First-principles data

NbSi2-on-NbSi2(10-12) thermal ALD (Si-terminated starting surface, NbCl5 pulse, then SiH4 pulse, then H2 pulse) (doses: 10 Pa for 2 s then 100 Pa for 10 s then 100 Pa for 10 s, with 5 s purges) was studied in a mean-field microkinetic model on RPBE//rev-vdW-DF2 (worse than guessing on published processes) (remark: this model missed its lab check; some by-products' volatility is assumed; saturation is unsure, as dense layers rebuild the surface; no growth of NbSi2; that may be false, as this functional puts deposition too far uphill), where its net Nb gain per ALD cycle at a substrate temperature of 100 °C equals 0.00 atoms/nm² and its net Si gain per ALD cycle at a substrate temperature of 100 °C equals 0.00 atoms/nm².